Calculated properties

Compound & System & Theory & Remark & Vertical dissociation energy for removing a neutral chlorine atom at fixed geometry [eV] \\
\hline
Si(100)-(2×1), with one H on each dimer atom, then modified (added HCl: 0.8 per nm²) & recoil ejection of Cl from the surface, kick along the outward normal to the Cl atom, which has 1 Cl-Si bond to the surface and is outermost, 1.18 nm² cell at 0 K & r²SCAN+rVV10 on r²SCAN geometries & the same calculation in r2SCAN missed its lab check on differences between elements' cohesive energies & 4.23 \\